HSE06 (partly with r²SCAN force constants) + T-matrix and Boltzmann transport predicts that W on Si's site in 3C-SiC (space group F-43m) (charge +2, no free-carrier scattering) (remark: the same calculation in r2SCAN missed its lab check on dopants that give free carriers; the defect's scattering is probably a little low; rough, as it's largely extrapolated to long waves; from a small supercell, whose images affect the defect strongly) has a lattice thermal conductivity at 300 K (1e21 defects/cm³) of 44.3 W/(m K).